Compound; Symmetry; System; Functional; Remark; Result
(010)-oriented orthorhombic CrTi2CN2 surface; Immm, #71; 8.3 Å thick film; r2SCAN; -; calculated band gap 0.00 eV
cubic CuH3NCl; I213, #199; neutral Cu-site vacancy (V_Cu), 48-atom supercell, elemental reference states; SG4; -; formation energy 1.16 eV
(001)-oriented tetragonal Ir8W surface; I4/mmm, #139; 5.8 Å thick film; r2SCAN; -; "nearest-neighbor distance averaged over all atoms 2.644 angstrom; film thickness measured between the outermost atomic centers 3.712 angstrom; closest atom–atom distance 2.622 angstrom"
monoclinic Zn3Y6SiGe2; C2/m, #12; -; PET-OMat-S (machine-learned potential); -; enthalpy of formation -0.54 eV per atom
(110)-oriented cubic AlZnCuNi surface; F-43m, #216; 8.2 Å thick film; PBEsol; -; WF 4.76 eV
tetragonal CdBa2H6; I4/mmm, #139; neutral H-site vacancy (V_H) (2-fold site), 36 atoms/cell; PBEsol+D3(BJ); doubtful; calculated max. energy gap near EF 0.375 eV
FeB-type hafnium monosilicide; -; neutral Si interstitial (Si_i), supercell size: 32 atoms, chemical potential limit: Si-rich; optB88-vdW; doubtful: it includes the strain energy of another functional's geometry; formation energy 4.96 eV
monoclinic Pt8Ba2As; Cm, #8; Sr substitutional on Ba (Sr_Ba), 1 out of 6; HSEsol; -; average DOS within approximately ±0.4 eV of the Fermi level 0.373 states/eV per atom
FeTi2O5; P-1; F substituting for O (next to 2 Fe and 2 Ti), 1 in 20; r2SCAN+rVV10; -; "calculated max. energy gap near EF 1.076 eV; calculated occupied-unoccupied gap 0.256 eV"
monoclinic Zn2SnCdTe4; C2/m, #12; -; HSE06; doubtful: it includes the strain energy of another functional's geometry; enthalpy of formation -0.31 eV per atom
rhombohedral AlGa4P5; R3m, #160; -; PBEsol; -; calculated band gap 1.44 eV
trigonal AlCo3Mn5Nb3; P3m1, #156; neutral Nb-site vacancy (V_Nb) (next to 3 Al, 6 Co, 6 Mn and 1 Nb), 36 atoms/cell; r2SCAN; doubtful; "average DOS within approximately ±0.4 eV of the Fermi level 0.921 states/eV per atom; DOS spin polarization near EF -9.45 %; M_tot per cell 8.061 μB; maximum local spin moment 2.709 μB"